r2SCAN meta-GGA run on LiMnPd14S16 (Cm, #8) finished: bulk modulus B_0 = 109 GPa
r2SCAN meta-GGA run on BaCu9Al4 (Ima2, #46) finished: E_surf for the lowest-energy termination of the most easily formed face = 0.66 J m-2, Φ (lowest-energy face, lowest-energy termination) = 2.15 eV
r2SCAN meta-GGA run on KHf2Ta3N6 (P-6m2, #187) finished: E_f = -1.33 eV atom⁻¹
r2SCAN meta-GGA run on Y5IrSn3 (P6_3/mcm, #193) finished: volumetric mass density = 6.83 g/cm3, signed distance to the hull of all other phases (positive above) = 11 meV/atom, energy of cohesion = 5.04 eV atom⁻¹, total DOS at the Fermi energy = 0.30 per eV per atom
r2SCAN meta-GGA run on BeAl2C2 (P-3m1) finished: volumetric mass density = 2.87 g/cm3, signed distance to the hull of all other phases (positive above) = 41 meV/atom, energy of cohesion = 5.45 eV atom⁻¹
HSE06 hybrid DFT run on CaYAlGeO6 (Pc, #7) finished: calculated VBM–CBM gap = 6.31 eV
HSE06 hybrid DFT run on Be2Si3CN4 (P-4m2, #115) finished: V/N = 8.6 Å3/atom
r2SCAN meta-GGA run on LiCaB9 (11-2) surface (C2/m, #12) finished: surface energy γ = 1.93 J m-2
r2SCAN meta-GGA run on Y3CBi (Cmmm), (130) surface finished: work function = 2.76 eV
r2SCAN meta-GGA run on NiZnAs (F-43m) finished: elastic shear modulus = 31 GPa, Young's modulus E = 87 GPa
r2SCAN meta-GGA run on NaSrSmO3 (Imm2, #44) finished: volumetric mass density = 5.51 g/cm3, signed distance to the hull of all other phases (positive above) = 23 meV/atom
r2SCAN+U run on Li3CuF6 (Ia-3) finished: maximum local magnetic moment = 1.23 Bohr magnetons, μ_0M_s = 0.00 T, min(E_non-FM) − E_FM = -3 meV per magnetic atom
HSE06 hybrid DFT run on NaAgAl2Se4 (I-4) finished: calculated VBM–CBM gap = 2.84 eV
r2SCAN+rVV10 run on ordered Mg0.5Zn0.5BeTe2 (Pc, #7) finished: magnetization M = 0.00 Bohr magnetons per atom
r2SCAN meta-GGA run on SrFeGe2 (P2_1/m, #11), neutral vacancy on the iron sublattice (V_Fe) finished: change in net spin moment caused by a single vacancy = 2.05 Bohr magnetons
r2SCAN+rVV10 run on SrPb4Bi5Cu5O10Se5 (P4/n, #85) finished: V/N = 18.0 Å3/atom